trigonal InAlNSb(11-20) surface (P3m1), film thickness 7.8 Å by GGA-PBEsol => mean nearest-neighbor separation 2.106 Å, slab thickness between the outermost nuclei 7.400 Å, separation of the closest pair of atoms 1.799 Å
alpha-platinum(IV) oxide (P-3m1), ultrathin sheet, 2L by PBE+D3(BJ) => cleavage energy Ecl 0.5 J m⁻²
triclinic MnAlO3 (P-1) by AM05 => maximum site-projected spin moment 3.518 μB
Ruddlesden-Popper strontium orthotitanate(001) surface, film thickness 12.5 Å by GGA-PBEsol => conduction band minimum below the vacuum level 2.1 eV
Bi2AsSb3Se4Te5, ultrathin sheet by HSE (remark: doubtful) => IP 5.2 eV
tetragonal terbium vanadate (I41/amd) by GGA-PBEsol => ΔHf -3.1 eV per atom
η-AuSn4(001) surface (Ccce), film thickness 13.1 Å by GGA-PBEsol (remark: doubtful: it includes the strain energy of another functional's geometry) => surface energy γ 0.6 J m⁻²
3R-niobium diselenide, ultrathin sheet, 2L by LDA => cleavage energy Ecl 0.3 J m⁻²
trigonal Al3BAs4 (P3m1), O atom occupying an As lattice site (O_As) (site 4 of 4), 1 out of 16 by GGA-PBEsol (remark: doubtful) => substitution energy -2.1 eV
tetragonal CoAgAl2 (P4/mmm) by GGA-PBEsol => a 2.854 Å, unit-cell parameter c 6.686 Å
NaCl-type tin arsenide by GGA-PBEsol => electronic density of states near the Fermi level (within about 0.4 eV) 0.354 states/eV per atom
C54-titanium disilicide, Sn atom occupying a Si lattice site (Sn_Si), +2.4% (001) epitaxial strain, dopant fraction 1/24 by LDA => electronic density of states near the Fermi level (within about 0.4 eV) 0.374 states/eV per atom
rhombohedral B2AsSb (R3m), Ge atom occupying a Sb lattice site (Ge_Sb), 1 out of 7 by GGA-PBE => substitution energy -0.2 eV
orthorhombic In4PAs2Sb (Cmmm), neutral Sb vacancy (V_Sb), supercell of 32 atoms by GGA-PBEsol => average outward breathing displacement of the defect's nearest neighbours 0.027 Å, maximum host-atom displacement 0.115 Å
monoclinic Ta3Nb3C2N4 (Cm), Si atom occupying a C lattice site (Si_C) (next to 4 Nb and 2 Ta), with 16.7% silicon by GGA-PBEsol => a 12.19 Å, unit-cell parameter b 3.030 Å, unit-cell parameter c 7.583 Å, average distance from the dopant site to its 6 nearest neighbors 2.354 Å, per-atom volume change ΔV/V0 2.953 %
hexagonal IrCu (P-6m2) by GGA-PBEsol => elastic tensor component C13 157.4 GPa, elastic tensor component C33 397.4 GPa, elastic tensor component C44 62.17 GPa, Voigt-Reuss-Hill Poisson ratio ν_VRH 0.340, polycrystalline P-wave velocity 4.919 km/s, polycrystalline transverse sound velocity 2.425 km/s